Q: What does GGA-PBE give for a neutral Ge-on-C antisite (site 1 of 5) in Si6C5Ge (P1) (24-atom cell)?
A: The mean outward relaxation of the nearest neighbours around the defect is 0.307 angstrom and the maximum atomic displacement in the host lattice is 0.380 angstrom.

Q: What does r²SCAN give for a neutral Sn vacancy defect (VSn) in NiAs-type SnCu (P63/mmc) (32-atom cell)?
A: The mean outward relaxation of the nearest neighbours around the defect is 0.057 angstrom and the maximum atomic displacement in the host lattice is 0.095 angstrom.

Task: estimate the r²SCAN result for a neutral In vacancy defect (VIn) (site 4 of 4) in In4GaAlSb6 (Pm) (24-atom cell).
Answer: mean outward relaxation of the nearest neighbours around the defect -0.245 angstrom and maximum atomic displacement in the host lattice 0.343 angstrom

Task: estimate the r²SCAN result for a neutral Y vacancy defect (VY) in cubic Laves phase YAl2 (48-atom cell).
Answer: mean outward relaxation of the nearest neighbours around the defect -0.014 angstrom and maximum atomic displacement in the host lattice 0.218 angstrom

Q: What does GGA-PBEsol give for a neutral O vacancy defect (VO) (next to 1 Si) in HfZrSiGeO8 (I-4m2) (36-atom cell)?
A: The mean outward relaxation of the nearest neighbours around the defect is -0.225 angstrom and the maximum atomic displacement in the host lattice is 0.244 angstrom.

Q: What does PBE+D3(BJ) give for a neutral Ga-on-Te antisite defect (GaTe) in Ga4TeSeS2 (P3m1) (32-atom cell)?
A: The mean outward relaxation of the nearest neighbours around the defect is -0.227 angstrom and the maximum atomic displacement in the host lattice is 0.312 angstrom.

Q: What does PBE+D3(BJ) give for a neutral Te vacancy defect (VTe) (site 4 of 6) in Bi3SbTe6 (Cm) (30-atom cell)?
A: The mean outward relaxation of the nearest neighbours around the defect is -0.220 angstrom and the maximum atomic displacement in the host lattice is 0.242 angstrom.

Q: What does GGA-PBEsol give for a neutral Al vacancy defect (VAl) (site 3 of 8) in Al8P3As5 (R3m) (48-atom cell)?
A: The mean outward relaxation of the nearest neighbours around the defect is -0.056 angstrom and the maximum atomic displacement in the host lattice is 0.123 angstrom.

Task: estimate the rev-vdW-DF2 result for a neutral Sb vacancy defect (VSb) (site 2 of 2) in GeSb2Se2Te2 (R3m) (28-atom cell).
Answer: mean outward relaxation of the nearest neighbours around the defect -0.029 angstrom and maximum atomic displacement in the host lattice 0.497 angstrom

Q: What does PBE+D3(BJ) give for a neutral S vacancy defect (VS) (site 4 of 4) in WMo3S8 (Pmm2) (24-atom cell)?
A: The mean outward relaxation of the nearest neighbours around the defect is -0.031 angstrom and the maximum atomic displacement in the host lattice is 0.041 angstrom.

Task: estimate the r²SCAN result for a neutral Ti vacancy defect (VTi) in TiZrCN (P4/mmm) (32-atom cell).
Answer: mean outward relaxation of the nearest neighbours around the defect 0.189 angstrom and maximum atomic displacement in the host lattice 0.210 angstrom

Q: What does GGA-PBE give for a neutral Ge-on-Si antisite defect (GeSi) in Ge5Si (P63mc) (48-atom cell)?
A: The mean outward relaxation of the nearest neighbours around the defect is 0.040 angstrom and the maximum atomic displacement in the host lattice is 0.051 angstrom.